First-principles data

At the optB86b-vdW level, a MoS2 monolayer on a polar α-In2Se3 monolayer (√7×√7 on 2×2 cells, rotated by 19°, the polar layer strained to fit, the polar layer's dipole away from MoS2, which lies on its sixfold side) (remark: not checked against measurements; sensitive to the choice of valence shells) shows an interlayer binding energy of 18.73 meV/Å² and an interlayer spacing between the facing atomic planes of 3.220 Å.

At the r2SCAN meta-GGA level, the Al_Ru–S_Ru defect pair in elemental ruthenium [P63/mmc, hexagonal] (96-site supercell, 3.08 Å apart, on lattice sites 2.65 Å apart, sharing 2 host neighbours) (remark: this method missed its lab check on indium's pairs in Cu and Ag; the interaction reaches far, so further shells and periodic images may matter) shows a binding energy (positive if they attract) of 0.296 eV.

At the PBEsol on r²SCAN+rVV10 geometries level, a free-standing (110) slab of tetragonal (P42/nmc) Hf0.5Zr0.5O2 with 6 cation layers (indexed on a 3.6 × 3.6 × 5.2 Å cell, Hf and Zr in alternate planes, with 2 HCl taken up on each face per 26 Å² cell) (remark: not checked against measurements; the bare film is only metastable; it may have no barrier to the lower form; only metastable) shows an energy change from the bare film (per HCl taken up, negative if favorable) of -1.547 eV.

At the r²SCAN+rVV10 level, the band of the Si-N stretch of NH2 bonded to Si (2 modes per cell) at the reacting site before the step N-H* + SiMe2(NMe2)2 → N-SiMe(NMe2)2* + CH4 on β-Si3N4(0001) with 6.0 NH2/nm² and 6.0 NH/nm² (1.5 nm² cell) (remark: not checked against measurements) shows an infrared intensity (per cell, field normal to the surface) of 44 km/mol.

At the RPBE on r²SCAN geometries level, Mg substituting for Ta in Ta4N3 [I4/mmm, tetragonal] (vacancy-ordered rock-salt structure, the lowest of the inequivalent sites) (remark: not checked against measurements) shows a solution energy (against bulk Mg and bulk Ta) of -0.17 eV.

At the r²SCAN+rVV10//rev-vdW-DF2 level, the surface reaction CH2CCN* → CH2CC* + N* over θ-CuAl2(101) (Al/Cu termination) (remark: the same calculation in rev-vdW-DF2 missed its lab check) shows an activation barrier from the adsorbed reactant of 0.81 eV.

At the r²SCAN+rVV10 level, a single Na adatom on Ir(100) (remark: this method missed its lab check on barriers) shows a hopping diffusion barrier in the easiest direction of 0.137 eV.

According to r²SCAN+rVV10, the band of the C-H stretch of CH3 bonded to C (mixed with the C-H stretch of CH2 bonded to C and Ga; one mode per cell) at the reacting site after the step O-H* + GaEt3 → O-GaEt2* + C2H6 on hydroxylated monoclinic HfO2(-111) with terminal and bridging OH densities of 2.3 and 2.3 nm⁻² respectively (1.3 nm² cell) (remark: such values missed their lab check in r2SCAN+rVV10; the product may have lower forms) has a harmonic wavenumber of 3039 cm-1, an anharmonic wavenumber (Morse estimate) of 2904 cm-1 and a harmonic wavenumber with D in place of H of 2240 cm-1.